DFT results

[HSE06 hybrid DFT] MgBeGa2Te5 [P1]: calculated band gap = 2.18 eV
[BEEF-vdW] YLaGeI2 [R3m, #160]: formation energy = -1.27 eV/atom
[r2SCAN meta-GGA] TcTl3O5 [Pmma, #51]: volume = 19.2 Å³/atom
[r2SCAN meta-GGA] ScYCl3 [C2/m, #12]: volume = 25.5 Å³/atom
[r2SCAN meta-GGA] MoNaF4 [P2_1/c, #14]: density = 3.88 g/cm³, energy above competing phases = 2 meV/atom, cohesive energy = 4.46 eV/atom
[r2SCAN+rVV10] MnLiSbTe3 [Cm, #8]: largest atomic moment = 4.39 μB, magnetisation = 0.00 T, lead of parallel spins over the best other order = -14 meV per magnetic atom
[HSE06 hybrid DFT] TiCdLu2O6 [Pm, #6]: calculated least direct gap = 4.49 eV
[DFT (PBE)] Sn2SrP2 [R-3m, #166]: net magnetic moment = 0.00 μB/atom
[r2SCAN meta-GGA] Ga3Co9Nb5Ge2 [P-4, #81]: volume = 13.3 Å³/atom
[r2SCAN meta-GGA] RhCo6 [R-3, #148]: net magnetic moment = 1.76 μB/atom
[r2SCAN meta-GGA] WTaC [P2_12_12, #18], non-spin-polarized: formation energy = -0.38 eV/atom
[HSE06 hybrid DFT] IrNaRb2Br6 [P-3m1, #164]: calculated least direct gap = 3.18 eV
[DFT (PBE)] PbCl4 [I-43m, #217]: density = 2.15 g/cm³, cohesive energy = 2.39 eV/atom
[r2SCAN meta-GGA] ZnPdEu [Pnma, #62]: net magnetic moment = 2.36 μB/atom
[r2SCAN meta-GGA] Ba3Zr3O6N2 [P4/mmm]: volume = 16.1 Å³/atom
[r2SCAN meta-GGA] ordered MnSe0.5S0.5 [R3m, #160]: volume = 23.0 Å³/atom
[PBE0] AlTl3F6 [C2/m, #12]: calculated least direct gap = 6.10 eV, density = 6.95 g/cm³
[r2SCAN+rVV10] Zn2Lu3P3S2 [R3m, #160]: bulk modulus = 88 GPa
[r2SCAN+rVV10] CsAlSiO4 [C2/m]: density = 3.72 g/cm³, energy above competing phases = 17 meV/atom, cohesive energy = 6.03 eV/atom
[r2SCAN+rVV10] Ca3Cs3H2Br7 [P4/mmm, #123]: density = 3.73 g/cm³, energy above competing phases = 39 meV/atom, cohesive energy = 3.48 eV/atom
[r2SCAN meta-GGA] Rh4SrSbAs2 [P4/mmm, #123], non-spin-polarized: bulk modulus = 99 GPa
[r2SCAN meta-GGA] MnNiAs [Cmc21]: largest atomic moment = 3.99 μB, magnetisation = 1.11 T, size of the spin polarisation at Fermi level = 78 %, lead of parallel spins over the best other order = 26 meV per magnetic atom
[r2SCAN meta-GGA] Cd3AgCsS4 [R3m, #160]: volume = 26.4 Å³/atom
[DFT (PBE)] Rh2Te [I4/mmm, #139]: volume = 18.5 Å³/atom
[r2SCAN meta-GGA] CdLi2Ge [P4/nmm, #129]: calculated band gap = 0.00 eV
[r2SCAN+rVV10] LaPtAu [Imma]: volume = 20.8 Å³/atom
[HSE06 hybrid DFT] Hf(AsO4)Cl [P4/n]: calculated band gap = 6.16 eV
[r2SCAN+rVV10] Rb2S [I4_1/amd, #141]: net magnetic moment = 0.00 μB/atom
[r2SCAN+D3] NCl5 [R3m, #160]: formation energy = 0.19 eV/atom
[DFT (PBEsol)] RbOH·2H2O [P4mm, #99], compare: elements: volume in PBEsol = 9.79 Å³ per atom, formation energy in PBEsol = -1.244 eV per atom; vs lab value: RbOH(H2O)2 (phase not stated): formation enthalpy -250.8 kcal/mol (298 K)
[r2SCAN+U] Fe2MnCaO6 [Amm2, #38]: volume = 12.6 Å³/atom
[r2SCAN+rVV10] La4I9Br3 [Pmm2]: formation energy = -1.90 eV/atom